Calculated properties

180° domain wall on the (100) plane of Pca2_1 ZrO2, tetragonal pattern preserved, polar layers shifted by one half of the cell, strained -1% biaxially across the polar axis | LDA on r2SCAN+rVV10 geometries (remark: not checked against measurements) | domain-wall energy: 362.3 mJ/m² | wall-migration barrier for the entire wall advancing one step, each O staying in its own cation tetrahedron: 13.4 mJ/m²
180° domain wall on the (010) plane of Pca2_1 HfO2, tetragonal pattern preserved, polar layers shifted by one half of the cell, strained -1% biaxially across the polar axis | LDA on r2SCAN+rVV10 geometries (remark: not checked against measurements) | domain-wall energy: 419.5 mJ/m² | wall-migration barrier for the entire wall advancing one step, each O staying in its own cation tetrahedron: 171.6 mJ/m²